Relaxed structures from a DFT study of an Al vacancy near the interface of SiO2 on the polar faces of Al0.25Ga0.75N

They can include metastable forms and reference structures, such as a clean host or a free molecule. Learned potentials proposed many of the starting structures, and made any amorphous part.

A periodic cell (Al19Ga59H6N75O73Si33, charge +2, net moment 1 μB), relaxed in r2SCAN:
265
Lattice="11.4786 0 0 -0.4415 11.4701 0 0.8757 -0.6175 24.9292" pbc="T T T"
N 2.325 8.785 0.319
N 8.553 7.135 0.437
Ga 4.176 9.303 0.441
N 4.711 11.105 0.561
N 9.452 4.109 0.671
N 6.293 4.822 0.696
N 3.322 5.656 0.663
N 0.218 6.4 0.68
N 5.487 7.826 0.664
N 1.083 3.339 0.847
N 7.846 10.299 0.809
N 1.96 0.342 0.871
N 10.436 1.086 0.93
N 7.289 1.848 0.873
N 10.852 9.518 0.881
N 4.182 2.628 0.972
Ga 8.077 5.359 1.215
Ga 1.979 6.978 1.23
Ga 10.358 7.665 1.219
Ga 7.27 8.473 1.223
Ga 11.207 4.653 1.322
Al 5.05 6.086 1.303
Al 1.163 9.998 1.319
Ga 6.862 0.039 1.379
Ga 3.806 0.785 1.368
Ga 9.08 2.348 1.404
Ga 2.832 3.917 1.414
Al 9.562 10.811 1.429
Al 0.66 1.595 1.457
Ga 5.965 3.116 1.493
N 7.523 8.549 3.134
N 8.081 5.421 3.219
N 4.966 5.888 3.17
N 2.042 6.975 3.239
N 10.354 7.687 3.206
N 1.312 9.881 3.244
N 6.844 0.046 3.322
N 3.841 0.715 3.34
N 0.711 1.578 3.325
N 11.222 4.652 3.275
N 9.554 10.77 3.306
N 9.035 2.37 3.35
N 5.964 3.156 3.41
N 2.846 3.918 3.353
Ga 2.033 0.264 3.93
Ga 10.399 1.104 3.945
Ga 9.442 4.181 3.923
Al 6.397 4.92 3.932
Al 3.248 5.676 3.919
Ga 0.212 6.438 3.881
Ga 8.603 7.156 3.903
Ga 10.88 9.459 3.879
Ga 7.768 10.303 3.942
Ga 7.277 1.857 3.991
Ga 4.18 2.598 3.964
Ga 1.064 3.382 3.956
Al 2.479 8.596 4.093
Ga 4.741 10.977 4.117
N 4.57 8.723 4.409
N 5.209 8.224 5.591
N 6.313 5.031 5.809
N 3.187 5.776 5.804
N 8.489 7.277 5.835
N 10.77 9.525 5.818
N 1.949 0.346 5.863
N 10.332 1.128 5.874
N 7.202 1.874 5.919
N 4.12 2.68 5.892
N 0.993 3.45 5.882
N 9.437 4.238 5.867
N 0.172 6.46 5.853
N 7.627 10.37 5.873
N 2.332 8.755 5.958
N 4.603 11.093 6.024
Ga 7.162 8.587 6.44
Ga 0.622 1.636 6.511
Ga 8.998 2.421 6.481
Ga 5.897 3.221 6.515
Ga 2.771 3.968 6.481
Al 11.178 4.705 6.471
Ga 8.074 5.489 6.534
Ga 4.944 6.276 6.451
Al 1.887 6.98 6.503
Ga 10.293 7.763 6.483
Ga 1.007 10.066 6.542
Ga 9.448 10.806 6.481
Al 6.785 0.147 6.565
Ga 3.68 0.907 6.554
Al 4.024 9.385 6.583
N 11.176 4.691 8.349
N 6.763 0.147 8.434
N 0.646 1.6 8.445
N 8.977 2.409 8.391
N 2.804 3.947 8.405
N 5.041 6.297 8.45
N 1.905 6.977 8.373
N 10.263 7.799 8.42
N 7.092 8.514 8.404
N 4.149 9.274 8.434
N 9.434 10.789 8.404
N 3.659 0.926 8.486
N 5.858 3.262 8.455
N 8.027 5.47 8.47
N 1.047 10.128 8.485
Ga 10.305 1.125 9.016
Al 4.109 2.714 8.986
Ga 9.412 4.19 9.043
Ga 0.092 6.481 8.989
Ga 2.343 8.777 8.987
Ga 7.654 10.307 9.03
Al 1.949 0.403 9.12
Ga 7.211 1.953 9.068
Ga 1.022 3.417 9.071
Al 6.307 4.992 9.135
Ga 3.261 5.713 9.062
Ga 8.491 7.272 9.102
Ga 10.761 9.563 9.139
Ga 4.556 11.096 9.095
Al 5.403 8.041 9.171
N 4.077 2.766 10.81
N 10.292 1.142 10.911
N 9.422 4.129 10.945
N 0.135 6.516 10.901
N 2.342 8.706 10.905
N 7.686 10.311 10.936
N 7.247 1.951 11.006
N 0.983 3.337 11.007
N 3.195 5.751 11.032
N 8.515 7.277 11.036
N 1.992 0.423 11.053
N 6.302 4.97 11.092
N 10.818 9.606 11.123
N 4.524 11.058 11.058
Al 1.858 6.973 11.246
N 5.332 8.105 11.15
Ga 6.79 0.142 11.551
Ga 3.807 1.047 11.59
Al 0.543 1.568 11.605
Al 9.014 2.398 11.593
Ga 5.81 3.12 11.604
Ga 11.184 4.695 11.555
Ga 1.173 10.087 11.649
Ga 9.422 10.858 11.6
Ga 2.737 3.924 11.685
Ga 8.149 5.44 11.67
Ga 7.204 8.565 11.707
Al 3.933 9.367 11.689
Ga 4.964 6.243 11.824
Ga 10.306 7.766 11.775
O 5.043 1.965 13.036
O 2.647 9.806 13.124
O 11.705 0.971 13.214
H 2.78 3.828 13.201
O 6.951 -0.04 13.315
O 9.301 2.149 13.279
O 11.391 5.16 13.288
H 10.476 7.866 13.292
O 8.694 5.285 13.376
O 7.519 8.928 13.47
O 4.967 6.039 13.641
O 9.087 11.048 13.744
Si 10.288 1.1 13.994
Si 7.498 10.421 14.063
Si 10.076 5.254 14.208
O 3.232 7.703 14.574
Si 5.177 2.272 14.653
Si 2.993 9.292 14.682
O 6.36 3.409 14.754
O 4.41 10.02 14.881
Si 4.105 6.374 14.967
O 3.699 2.722 15.126
O 10.128 4.008 15.228
O 10.084 6.565 15.191
O 2.972 5.241 15.265
O 10.604 1.469 15.53
O 5.576 1.011 15.567
O 6.916 10.488 15.58
O 1.126 3.254 15.696
Si 2.665 3.75 15.827
O 1.891 9.577 15.823
Si 5.359 10.911 15.846
O 7.727 5.603 15.878
Si 11.041 2.972 16.034
Si 7.093 4.088 16.051
O 5.001 6.627 16.335
Si 8.92 6.678 16.289
O 8.611 8.277 16.52
O 10.903 9.66 16.614
O 8.099 3.024 16.74
O 5.881 4.298 17.112
Si 0.945 9.394 17.142
Si 9.462 9.403 17.334
O 4.844 10.547 17.325
O 2.977 3.743 17.392
O 10.587 3.089 17.596
O 8.616 10.761 17.618
Si 5.547 5.787 17.652
O 9.428 6.185 17.749
O 1.053 7.914 17.845
Si 9.028 2.982 18.081
O 1.396 10.515 18.247
O 6.875 6.297 18.488
Si 3.107 4.593 18.735
O 4.349 5.638 18.72
O 9.885 8.926 18.835
Si 8.453 0.047 18.94
O 8.843 1.601 18.879
O 1.786 5.511 18.932
Si 8.382 5.787 18.919
Si 4.91 11.001 18.871
O 6.878 -0.084 19.135
O 4.464 0.878 19.093
O 8.524 4.175 19.076
Si 1.357 7.045 19.201
Si 1.663 -0.386 19.766
O 3.374 3.429 19.819
O 4.443 9.71 19.764
O 2.585 7.791 19.942
O 2.086 1.161 19.977
Si 3.566 1.845 20.052
O 11.555 6.906 20.206
Si 9.934 9.852 20.173
O 11.174 10.875 20.223
O 8.867 6.506 20.287
O 8.63 10.785 20.256
Si 3.247 9.074 20.65
O 2.136 10.237 20.803
Si 10.179 7.135 20.997
O 10.006 8.719 21.315
O 4.34 1.867 21.479
O 5.803 -0.307 21.998
O 3.618 8.578 22.178
Si 5.256 1.111 22.532
O 10.17 6.456 22.516
O 1.466 7.295 23.2
O 6.512 1.796 23.328
O 5.366 4.008 23.251
O 11.508 4.225 23.264
O 2.782 4.7 23.267
O 7.49 6.213 23.27
O 10.24 1.839 23.391
O 8.815 4.022 23.358
O 4.814 6.471 23.437
Si 2.614 8.364 23.44
Ga 6.169 10.496 23.432
O 7.912 10.87 23.446
O 1.616 0.886 23.547
O 5.942 8.66 23.527
Ga 1.206 5.533 23.632
Si 9.039 6.711 23.625
O 8.678 8.29 23.553
O 1.991 9.859 23.612
O 10.459 10.26 23.645
O 4.192 0.587 23.71
Ga 7.068 3.572 23.685
Si 10.25 3.393 23.776
Si 4.243 4.976 23.788
Si 6.248 7.104 23.786
Ga 11.352 0.537 23.872
Si 2.773 -0.09 24.032
Si 8.966 9.808 23.971
H 8.142 1.203 24.777
H 1.975 2.69 24.75
H 11.695 9.011 24.789
H 5.127 2.009 24.884

A periodic cell (Al19Ga59H6N75O73Si33, charge +2, net moment 1 μB), relaxed in r2SCAN:
265
Lattice="11.4786 0 0 -0.4415 11.4701 0 0.8757 -0.6175 24.9292" pbc="T T T"
N 2.291 8.839 0.427
N 8.494 7.175 0.482
N 4.629 11.066 0.562
N 9.407 4.152 0.686
N 3.275 5.718 0.706
N 0.156 6.446 0.694
N 5.422 7.947 0.665
N 1.037 3.394 0.84
N 6.259 4.886 0.761
N 10.75 9.563 0.841
N 7.783 10.326 0.832
N 1.885 0.414 0.861
N 10.376 1.129 0.923
N 7.231 1.902 0.86
N 4.138 2.698 0.942
Al 5.026 6.179 1.125
Ga 8.053 5.416 1.23
Ga 1.907 7.054 1.229
Ga 10.288 7.717 1.219
Ga 4.09 9.311 1.222
Ga 6.794 0.075 1.326
Ga 3.749 0.84 1.288
Ga 11.16 4.701 1.317
Ga 7.215 8.518 1.329
Al 1.049 10.068 1.267
Al 0.595 1.65 1.439
Ga 9.021 2.385 1.391
Ga 2.786 3.965 1.4
Al 9.482 10.854 1.427
Ga 5.913 3.152 1.478
N 8.052 5.454 3.24
N 1.987 7.02 3.243
N 10.301 7.716 3.212
N 7.296 8.514 3.233
N 3.993 9.344 3.168
N 1.077 9.99 3.196
N 6.782 0.087 3.291
N 3.728 0.878 3.276
N 0.635 1.647 3.31
N 8.984 2.411 3.346
N 2.814 3.995 3.347
N 11.186 4.693 3.276
N 9.452 10.813 3.308
N 5.919 3.184 3.402
Ga 10.773 9.51 3.847
Ga 1.958 0.325 3.857
Ga 10.337 1.124 3.915
Ga 4.125 2.646 3.935
Ga 1.02 3.419 3.935
Ga 9.425 4.201 3.919
Al 3.12 5.716 3.933
Ga 0.157 6.485 3.863
Ga 8.526 7.242 3.875
Al 2.375 8.784 3.859
Ga 7.663 10.263 3.883
Ga 4.579 11.018 3.88
Ga 7.237 1.839 3.954
Al 6.457 4.853 3.951
N 5.359 7.899 4.372
N 5.371 8.125 5.538
N 1.946 0.347 5.815
N 6.342 4.976 5.812
N 3.25 5.767 5.806
N 0.211 6.451 5.845
N 2.403 8.747 5.804
N 10.777 9.516 5.81
N 10.332 1.127 5.858
N 7.21 1.835 5.897
N 4.125 2.665 5.88
N 1 3.45 5.87
N 9.452 4.223 5.872
N 8.549 7.236 5.85
N 7.632 10.321 5.87
N 4.609 11.031 5.873
Al 1.927 7.007 6.441
Al 6.773 0.092 6.494
Ga 3.694 0.861 6.48
Ga 0.625 1.623 6.48
Ga 8.999 2.401 6.465
Ga 5.912 3.135 6.506
Ga 2.764 3.923 6.476
Al 11.196 4.702 6.464
Ga 8.119 5.467 6.548
Ga 10.354 7.747 6.471
Al 4.024 9.387 6.487
Ga 1.04 10.053 6.465
Ga 9.464 10.809 6.452
Ga 4.964 6.002 6.614
Ga 7.427 8.578 6.581
N 11.198 4.675 8.344
N 1.943 6.965 8.323
N 4.191 9.228 8.346
N 6.772 0.112 8.386
N 3.685 0.892 8.431
N 0.665 1.58 8.42
N 8.99 2.388 8.38
N 5.878 3.234 8.444
N 2.823 3.927 8.398
N 10.293 7.777 8.415
N 1.082 10.099 8.428
N 9.452 10.769 8.386
N 8.046 5.446 8.482
N 5.066 6.241 8.507
N 7.145 8.485 8.463
Ga 10.325 1.105 8.995
Ga 7.227 1.912 9.048
Al 4.127 2.677 8.964
Ga 9.439 4.16 9.04
Ga 0.133 6.467 8.973
Ga 2.378 8.757 8.953
Ga 7.679 10.314 9.037
Al 1.973 0.375 9.074
Ga 1.035 3.39 9.061
Ga 3.247 5.687 9.083
Ga 8.546 7.231 9.14
Ga 10.793 9.548 9.111
Ga 4.575 11.062 9.053
Al 6.35 4.936 9.176
Al 5.429 8.02 9.167
N 4.1 2.736 10.79
N 10.312 1.119 10.889
N 9.447 4.106 10.942
N 0.168 6.497 10.887
N 2.374 8.687 10.875
N 7.712 10.294 10.936
N 2.013 0.399 11.015
N 7.266 1.921 10.989
N 1.003 3.312 10.997
N 3.208 5.729 11.04
N 4.545 11.028 11.024
N 6.329 4.934 11.11
N 8.549 7.249 11.062
N 5.354 8.082 11.135
N 10.846 9.588 11.1
Al 1.881 6.961 11.264
Ga 6.808 0.117 11.543
Ga 11.209 4.675 11.55
Ga 3.825 1.016 11.561
Al 0.562 1.538 11.584
Al 9.037 2.37 11.579
Ga 5.829 3.082 11.611
Ga 1.199 10.068 11.629
Ga 9.451 10.839 11.597
Ga 2.758 3.888 11.68
Ga 8.178 5.409 11.687
Ga 7.229 8.545 11.706
Al 3.953 9.346 11.682
Ga 4.988 6.218 11.823
Ga 10.345 7.75 11.775
O 5.06 1.951 13.034
O 2.661 9.787 13.109
O 11.72 0.922 13.187
H 2.812 3.78 13.194
O 6.954 -0.067 13.306
O 9.328 2.121 13.263
O 11.417 5.158 13.276
H 10.543 7.865 13.288
O 8.723 5.256 13.385
O 7.526 8.908 13.468
O 5.001 6.022 13.633
O 9.095 11.025 13.736
Si 10.31 1.072 13.984
Si 7.502 10.4 14.064
Si 10.109 5.238 14.211
O 3.267 7.695 14.534
Si 5.201 2.266 14.655
O 6.386 3.402 14.744
Si 3.004 9.279 14.682
O 4.406 10.028 14.889
Si 4.129 6.364 14.954
O 3.728 2.724 15.134
O 10.165 3.985 15.216
O 2.987 5.236 15.229
O 10.115 6.551 15.188
O 10.638 1.446 15.513
O 5.602 1.006 15.564
O 6.918 10.47 15.578
O 1.155 3.232 15.685
Si 2.685 3.753 15.823
O 1.903 9.53 15.829
O 7.755 5.598 15.869
Si 5.365 10.905 15.863
Si 11.071 2.948 16.029
Si 7.116 4.086 16.045
O 5.018 6.622 16.32
Si 8.948 6.673 16.289
O 8.643 8.272 16.509
O 10.932 9.653 16.639
O 8.122 3.022 16.73
O 5.898 4.298 17.097
Si 0.972 9.385 17.173
Si 9.483 9.395 17.347
O 4.852 10.552 17.342
O 2.978 3.788 17.387
O 10.609 3.066 17.586
Si 5.571 5.789 17.644
O 8.63 10.752 17.619
O 9.456 6.179 17.746
O 1.073 7.922 17.908
Si 9.047 2.973 18.075
O 1.441 10.524 18.248
O 6.904 6.293 18.469
Si 3.127 4.616 18.745
O 4.375 5.655 18.713
O 9.885 8.911 18.846
Si 8.47 0.036 18.947
O 8.853 1.593 18.87
Si 8.408 5.785 18.919
Si 4.922 11 18.897
O 1.816 5.533 18.979
O 6.897 -0.097 19.141
O 4.489 0.886 19.115
O 8.549 4.171 19.065
Si 1.37 7.058 19.274
Si 1.685 -0.37 19.767
O 3.404 3.44 19.806
O 4.446 9.716 19.786
O 2.095 1.184 19.958
O 2.583 7.812 20.031
Si 3.58 1.858 20.061
Si 9.951 9.843 20.183
O 11.193 10.867 20.197
O 8.878 6.498 20.289
O 11.559 6.88 20.264
O 8.656 10.787 20.262
Si 3.261 9.108 20.712
O 2.154 10.282 20.826
Si 10.171 7.126 21.04
O 10.03 8.717 21.325
O 4.328 1.901 21.497
O 5.783 -0.264 22.053
O 3.636 8.662 22.245
Si 5.239 1.146 22.564
O 10.105 6.453 22.558
O 6.156 8.65 23.114
O 1.528 7.325 23.236
O 6.454 1.908 23.348
O 5.347 4.154 23.264
O 11.483 4.261 23.283
O 2.737 4.716 23.322
O 10.185 1.9 23.393
O 8.778 4.094 23.395
O 7.403 6.246 23.393
O 1.555 0.903 23.51
O 4.706 6.594 23.519
Si 2.673 8.395 23.532
Ga 6.028 10.386 23.494
O 8.214 -0.553 23.56
Ga 1.164 5.587 23.648
O 8.722 8.328 23.567
O 10.351 10.336 23.616
O 4.14 0.647 23.73
Ga 7.032 3.663 23.656
Si 8.964 6.748 23.667
O 1.978 9.873 23.671
Si 10.213 3.446 23.791
Si 4.191 5.076 23.8
Si 6.165 7.257 23.79
Ga 11.288 0.581 23.857
Si 2.72 -0.049 24.023
Si 8.87 9.857 23.986
H 1.936 2.755 24.742
H 11.565 9.04 24.748
H 8.079 1.247 24.763
H 5.101 2.117 24.855

A periodic cell (Al19Ga59H6N75O73Si33, charge +3), relaxed in r2SCAN:
265
Lattice="11.4786 0 0 -0.4415 11.4701 0 0.8757 -0.6175 24.9292" pbc="T T T"
N 2.234 8.822 0.31
N 8.427 7.193 0.513
Ga 4.084 9.336 0.452
N 4.626 11.139 0.575
N 9.376 4.152 0.671
N 6.22 4.866 0.699
N 3.248 5.7 0.671
N 0.119 6.441 0.671
N 5.372 7.854 0.688
N 1.87 0.391 0.838
N 1.013 3.379 0.834
N 10.357 1.113 0.934
N 7.22 1.891 0.874
N 4.113 2.699 0.945
N 10.748 9.535 0.864
N 7.742 10.266 0.887
Ga 7.993 5.388 1.232
Ga 1.897 7.008 1.182
Ga 10.253 7.69 1.222
Al 1.049 10.05 1.233
Ga 6.791 0.084 1.345
Ga 3.717 0.862 1.269
Ga 11.133 4.686 1.3
Al 0.583 1.64 1.433
Ga 9.014 2.39 1.389
Ga 2.758 3.975 1.414
Al 4.97 6.111 1.404
Ga 7.088 8.479 1.356
Al 9.476 10.835 1.411
Ga 5.897 3.168 1.493
N 8.027 5.455 3.242
N 4.959 6.017 3.214
N 1.964 6.997 3.208
N 10.233 7.721 3.218
N 1.132 9.979 3.173
N 6.829 0.108 3.304
N 3.727 0.854 3.266
N 0.645 1.623 3.305
N 9.012 2.412 3.343
N 11.164 4.675 3.261
N 9.457 10.795 3.3
N 5.932 3.172 3.414
N 2.767 3.984 3.356
N 7.033 8.505 3.471
Ga 1.958 0.332 3.89
Ga 10.357 1.137 3.93
Ga 4.12 2.724 3.936
Ga 1.02 3.422 3.94
Ga 9.397 4.218 3.925
Al 6.29 4.986 3.891
Al 3.305 5.74 3.874
Ga 0.128 6.439 3.86
Ga 10.751 9.494 3.865
Ga 5.135 -0.081 4.049
Ga 7.274 1.934 3.977
Ga 8.516 7.168 3.966
Al 2.062 8.636 3.988
Ga 7.725 10.373 3.992
N 5.766 8.532 4.124
N 5.705 8.403 5.395
N 1.977 0.345 5.826
N 6.38 4.968 5.814
N 3.274 5.761 5.807
N 0.245 6.452 5.834
N 2.465 8.735 5.782
N 10.837 9.51 5.809
N 10.368 1.123 5.862
N 7.246 1.841 5.908
N 4.147 2.663 5.879
N 1.015 3.445 5.875
N 9.479 4.219 5.873
N 8.613 7.222 5.888
N 7.711 10.359 5.913
N 4.646 11.069 5.903
Al 4.168 9.318 6.393
Ga 3.701 0.886 6.532
Ga 0.649 1.634 6.505
Ga 9.039 2.407 6.487
Ga 5.946 3.15 6.512
Ga 2.78 3.933 6.478
Al 11.218 4.699 6.476
Al 1.973 6.957 6.458
Ga 10.392 7.739 6.502
Ga 7.381 8.541 6.534
Ga 1.086 10.068 6.508
Ga 9.527 10.811 6.497
Al 6.848 0.114 6.552
Ga 8.131 5.446 6.565
Ga 4.983 5.938 6.615
N 1.976 6.963 8.326
N 4.249 9.214 8.284
N 6.815 0.11 8.413
N 0.701 1.576 8.435
N 9.028 2.383 8.395
N 2.853 3.921 8.402
N 11.232 4.676 8.353
N 10.339 7.778 8.432
N 7.187 8.481 8.447
N 1.131 10.095 8.44
N 9.507 10.764 8.411
N 3.719 0.888 8.454
N 5.91 3.227 8.451
N 8.083 5.439 8.497
N 5.101 6.232 8.502
Ga 2.442 8.751 8.94
Ga 10.361 1.103 9.025
Al 4.162 2.681 8.982
Ga 0.169 6.464 8.996
Ga 7.726 10.289 9.046
Al 2.007 0.375 9.107
Ga 7.262 1.917 9.073
Ga 1.068 3.39 9.081
Ga 9.474 4.161 9.061
Ga 3.285 5.683 9.091
Ga 8.578 7.232 9.14
Ga 10.839 9.539 9.145
Ga 4.611 11.042 9.052
Al 6.385 4.933 9.188
Al 5.476 8.012 9.152
N 4.132 2.736 10.802
N 10.346 1.117 10.912
N 0.208 6.494 10.907
N 2.421 8.687 10.858
N 7.753 10.287 10.942
N 2.047 0.397 11.036
N 7.298 1.919 11.006
N 1.034 3.309 11.015
N 9.481 4.102 10.958
N 3.243 5.726 11.041
N 4.577 11.02 11.017
N 6.36 4.93 11.118
N 8.587 7.244 11.062
N 5.391 8.077 11.123
N 10.888 9.583 11.121
Al 1.923 6.965 11.268
Ga 6.844 0.107 11.543
Ga 3.864 1.013 11.578
Al 0.595 1.534 11.613
Al 9.068 2.368 11.601
Ga 5.859 3.08 11.628
Ga 11.242 4.673 11.576
Ga 1.243 10.06 11.649
Ga 9.487 10.833 11.623
Ga 2.792 3.889 11.691
Ga 8.208 5.408 11.697
Ga 7.265 8.536 11.706
Al 3.993 9.338 11.678
Ga 5.021 6.217 11.829
Ga 10.377 7.743 11.795
O 5.077 1.935 13.039
O 2.671 9.765 13.104
O 11.739 0.91 13.209
H 2.848 3.793 13.204
O 6.962 -0.092 13.305
O 9.347 2.112 13.282
O 11.423 5.157 13.301
H 10.561 7.859 13.309
O 8.729 5.25 13.399
O 7.551 8.89 13.47
O 5.013 6.032 13.638
O 9.109 11.014 13.743
Si 10.327 1.061 14.004
Si 7.515 10.382 14.067
Si 10.111 5.232 14.232
O 3.261 7.682 14.553
Si 5.204 2.252 14.664
Si 2.996 9.265 14.686
O 6.382 3.393 14.76
O 4.396 10.02 14.891
Si 4.135 6.355 14.962
O 3.724 2.699 15.132
O 10.162 3.974 15.233
O 3.001 5.217 15.227
O 10.108 6.542 15.213
O 10.645 1.434 15.535
O 5.613 0.992 15.567
O 6.919 10.447 15.575
O 1.154 3.226 15.69
Si 2.688 3.737 15.82
O 1.873 9.526 15.811
O 7.75 5.58 15.89
Si 5.368 10.89 15.856
Si 11.073 2.94 16.045
Si 7.112 4.069 16.066
O 5.02 6.607 16.332
Si 8.937 6.66 16.308
O 8.611 8.256 16.523
O 10.886 9.652 16.626
O 8.119 3.006 16.752
O 5.893 4.282 17.12
Si 0.929 9.377 17.145
Si 9.447 9.385 17.349
O 4.855 10.541 17.337
O 2.986 3.77 17.384
O 10.611 3.06 17.602
O 8.592 10.738 17.635
Si 5.561 5.774 17.66
O 9.444 6.179 17.772
O 1.019 7.91 17.874
Si 9.05 2.964 18.093
O 1.392 10.512 18.23
O 6.89 6.275 18.5
Si 3.104 4.612 18.735
O 4.354 5.648 18.72
Si 5.343 -0.458 18.881
O 8.863 1.583 18.892
O 1.782 5.524 18.946
Si 8.397 5.771 18.94
O 9.862 8.903 18.851
Si 8.443 0.037 18.957
O 4.447 0.884 19.095
O 8.551 4.16 19.086
O 6.865 -0.063 19.155
Si 1.332 7.047 19.233
Si 1.639 -0.372 19.741
O 3.359 3.441 19.81
O 4.428 9.722 19.774
O 2.05 1.18 19.935
Si 3.532 1.856 20.035
O 2.557 7.809 19.965
Si 9.918 9.838 20.181
O 11.152 10.87 20.201
O 8.867 6.484 20.32
O 11.545 6.887 20.263
O 8.609 10.765 20.275
Si 3.219 9.103 20.65
O 2.116 10.275 20.795
Si 10.162 7.131 21.045
O 10.002 8.721 21.34
O 4.272 1.88 21.482
O 5.758 -0.267 21.995
O 3.568 8.631 22.194
Si 5.199 1.146 22.534
O 10.11 6.487 22.593
O 1.404 7.315 23.178
O 6.439 1.839 23.344
O 5.288 4.04 23.257
O 11.449 4.222 23.261
O 2.703 4.722 23.293
O 7.402 6.229 23.308
O 10.136 1.86 23.414
O 8.746 4.067 23.355
O 4.726 6.506 23.441
Si 2.542 8.391 23.425
Ga 6.088 10.508 23.426
O 1.517 0.906 23.509
O 5.863 8.685 23.547
O 8.265 -0.571 23.554
Ga 1.121 5.558 23.609
O 8.575 8.314 23.555
O 1.891 9.877 23.619
O 4.119 0.597 23.703
Ga 6.995 3.631 23.693
Si 8.941 6.741 23.67
O 10.354 10.271 23.729
Si 10.17 3.422 23.771
Si 4.169 5.009 23.799
Si 6.159 7.126 23.815
Ga 11.258 0.558 23.866
Si 2.682 -0.059 23.993
Si 8.862 9.802 24.032
H 1.917 2.746 24.737
H 8.074 1.259 24.777
H 11.563 9.011 24.771
H 5.081 2.133 24.859
